Calculated properties

- N substituting for Ge at the NiGe(101)/Ge(111) interface, 0.9×10¹⁴ cm⁻²: r2SCAN meta-GGA (remark: another sort of site lies lower; an idealized interface; this method failed its lab check) segregation energy from bulk Ge -2.11 eV, segregation energy from bulk NiGe -1.84 eV
- ZrSi2 on InAlP2(110): r2SCAN with HSE06 band edges (remark: this method failed a lab check: a barrier's change between two contacts on one III–V crystal; this method failed a lab check: a barrier's change between two nitrides or other such compounds on Si or Ge) electron injection barrier 0.92 eV, hole injection barrier 1.31 eV
- trigonal SrMg2N2(0001) grown on cubic CdSe(110): r2SCAN+rVV10 with HSE06 band edges E_v(film) - E_v(substrate) 0.65 eV, E_c(film) - E_c(substrate) 2.21 eV
- Fe2P-type Pd2Si(10-10)/tetragonal Y2Ge2O7(100) stack: r2SCAN+rVV10 with HSE06 band edges (remark: this method failed a lab check: a barrier's change between two metals on one substrate) electron injection barrier 1.87 eV, hole injection barrier 3.96 eV
- cubic Sc2O3(100)/anti-K2NiF4-type Ca4P2O(001): r2SCAN+rVV10 work of separation (WoS) 1.73 J/m², shortest film–substrate distance 2.20 angstrom, interface dipole -1.13 eV
- P42/mnm IrO2(110) on P-4m2 InGaSb2(001) [zincblende (100)]: r2SCAN+rVV10 with HSE06 band edges (remark: this method failed a lab check: a barrier's change between two metals on one substrate) electron injection barrier 0.33 eV, hole injection barrier -0.22 eV
- LaLuO3/BaSnO3 on BaSnO3(001): a dielectric-dependent hybrid + SOC E_v(first layer) - E_v(second layer) 0.879 eV, calculated E_g(first layer) 6.608 eV, calculated E_g(second layer) 3.031 eV
- cubic SrN2O6(100) grown on orthorhombic GeS(001): r2SCAN+rVV10 with HSE06 band edges E_v(film) - E_v(substrate) -4.12 eV, E_c(film) - E_c(substrate) -0.02 eV